## otherwise clean GaAs(001) with the α variant of the centred 4×4 reconstruction, reaction H2(g) + Cl* → H* + HCl(g) (exchange with a surface group; the molecule's H atom bonds to the surface group's Cl atom, and the rest of the molecule stays on the surface) at a surface Ga atom, an adjacent As H-terminated, middle dimer in its block, cell 1.28 nm²
RPBE//r2SCAN+rVV10 results
remark: not checked against measurements
adsorption energy prior to reaction, negative for binding: 0.03 eV
ΔE_rxn from the separated reactants to the separated products: 0.89 eV
reaction energy from separated reactants to adsorbed products, before desorption: 1.02 eV
E_des of the gaseous product: -0.13 eV